[r2SCAN+U] SnV3O8 (tin vanadium oxide) in P1, no. 1: volume = 10.3 Å³/atom